formula  space group  case  theory  remark  result
Nb2Se3  P3m1, No. 156  2D form, 2 layers  DFT-LDA  -  near-Fermi-level density of states (DOS, window half-width ≈ 0.2 eV) 0.488 states/eV per atom
(001) Co2IrW surface  Cmcm, No. 63  8.3 Å film  r2SCAN+rVV10  -  near-Fermi-level density of states (DOS, window half-width ≈ 0.2 eV) 0.781 states/eV per atom; spin polarization P close to the Fermi level -24.08 %; maximum local spin moment 1.377 μ_B
(110) BiInCuCo surface  Pmc21, No. 26  9.7 Å film  r2SCAN meta-GGA  doubtful  near-Fermi-level density of states (DOS, window half-width ≈ 0.2 eV) 0.684 states/eV per atom
InZnSr3  Cmcm, No. 63  -  v2-sregTM  -  near-Fermi-level density of states (DOS, window half-width ≈ 0.2 eV) 0.629 states/eV per atom
Al2Co3Ti2  R3m, No. 160  -  r2SCAN meta-GGA  -  near-Fermi-level density of states (DOS, window half-width ≈ 0.2 eV) 0.744 states/eV per atom; maximum local spin moment 1.522 μ_B
In3Ir2  -  (0001) slab, about 11 Å thick, with Zn for the outermost In  HISS  -  near-Fermi-level density of states (DOS, window half-width ≈ 0.2 eV) 0.298 states/eV per atom
TaFeB4  P6/mmm  (11-20) surface, 9.3 Å film  GGA-PBEsol  -  near-Fermi-level density of states (DOS, window half-width ≈ 0.2 eV) 0.510 states/eV per atom
Sn2Mg  C2/m, No. 12  -  MS0  -  near-Fermi-level density of states (DOS, window half-width ≈ 0.2 eV) 0.404 states/eV per atom
(110) AlGa4La surface  Cmcm, No. 63  12.9 Å film  HSE06 hybrid DFT  doubtful  near-Fermi-level density of states (DOS, window half-width ≈ 0.2 eV) 0.295 states/eV per atom
(311) Fe3Ge surface  Pm-3m, No. 221  5.4 Å film  HSE06 hybrid DFT  -  near-Fermi-level density of states (DOS, window half-width ≈ 0.2 eV) 0.308 states/eV per atom; spin polarization P close to the Fermi level -5.39 %; maximum local spin moment 3.089 μ_B
(11-20) WCrCN surface  P3m1, No. 156  8.4 Å film  SCAN+rVV10  -  near-Fermi-level density of states (DOS, window half-width ≈ 0.2 eV) 0.351 states/eV per atom
(110) RuTa8 surface  I4/mmm, No. 139  13.8 Å film  r2SCAN meta-GGA  -  near-Fermi-level density of states (DOS, window half-width ≈ 0.2 eV) 0.944 states/eV per atom
SrAgCu2Sb2  P-3m1  (10-10) surface, 15.2 Å film  GGA-PBEsol  -  near-Fermi-level density of states (DOS, window half-width ≈ 0.2 eV) 0.450 states/eV per atom
MoCo3Al2  P4/mmm  (110) surface, 3.9 Å film  GGA-PBEsol  -  near-Fermi-level density of states (DOS, window half-width ≈ 0.2 eV) 1.198 states/eV per atom; spin polarization P close to the Fermi level -21.71 %
(11-20) PdCo2La6 surface  P-31m, No. 162  3.5 Å film  HSE06 hybrid DFT  doubtful  near-Fermi-level density of states (DOS, window half-width ≈ 0.2 eV) 0.945 states/eV per atom
(101) AuRu2Sc3 surface  P4/mmm, No. 123  12.3 Å film  GGA-PBEsol  -  near-Fermi-level density of states (DOS, window half-width ≈ 0.2 eV) 0.535 states/eV per atom
V4Mo5  I4/mmm  -  r2SCAN+SOC  -  near-Fermi-level density of states (DOS, window half-width ≈ 0.2 eV) 0.653 states/eV per atom
(010) Al2ZnAu2 surface  Pmmn, No. 59  10.8 Å film  SOGGA  doubtful  near-Fermi-level density of states (DOS, window half-width ≈ 0.2 eV) 0.274 states/eV per atom
RuRh4Pt4  -  (100) film, about 8 Å thick (on the ordered crystal's own axes)  GGA-PBEsol  -  near-Fermi-level density of states (DOS, window half-width ≈ 0.2 eV) 1.525 states/eV per atom
(100) BiPd3 surface  Pmma, No. 51  11.7 Å film  HSE12  -  near-Fermi-level density of states (DOS, window half-width ≈ 0.2 eV) 0.348 states/eV per atom
(110) ZnZrHfMg surface  P4mm, No. 99  4.4 Å film  GGA-PBEsol  -  near-Fermi-level density of states (DOS, window half-width ≈ 0.2 eV) 1.137 states/eV per atom
Au4Nb  -  (0001) slab, about 12 Å thick ({111} on the underlying cubic axes), with Ag for the outermost Au  WC  -  near-Fermi-level density of states (DOS, window half-width ≈ 0.2 eV) 0.498 states/eV per atom
Sc5Rh4Sn  P4/mmm  -  r2SCAN+D3(BJ)  -  near-Fermi-level density of states (DOS, window half-width ≈ 0.2 eV) 0.325 states/eV per atom
(110) Zn4Ag3Co surface  P4/mmm, No. 123  6.0 Å film  r2SCAN meta-GGA  doubtful  near-Fermi-level density of states (DOS, window half-width ≈ 0.2 eV) 0.377 states/eV per atom